Computed values

Task: estimate the r²SCAN+rVV10 result for CuMgCdInSe4 (I-4).
Answer: calculated least direct gap 0.71 eV

Q: What does r²SCAN+DMFT at 600 K with a fixed double counting, paramagnetic give for Ta12CrAl5C6 (P-62m) (double counting: fixed, bands: r2scan, kelvin: 600)?
A: The paramagnet's gap by DMFT is 0.0 eV, the mass enhancement by DMFT is 1.20, the electronic heat capacity coefficient γ by DMFT, per formula unit is 31.2 mJ/(mol K²), the paramagnet's largest lasting local moment along one axis by DMFT is 0.78 μB and the largest instantaneous local moment along one axis by DMFT is 2.17 μB.

Task: estimate the r2SCAN result for RuCu2O3 (P-1, no. 2).
Answer: volume 11.4 Å³ per atom

Task: estimate the r²SCAN (on a learned potential's structures, which DFT didn't relax again where its forces were small, with any size correction from that potential's own relaxations) result for Be3Ni2B (P63/mmc, no. 194) (ion: Ni, by: vacancy, directions: 1).
Answer: migration barrier for Ni by vacancies along the easiest path 0.75 eV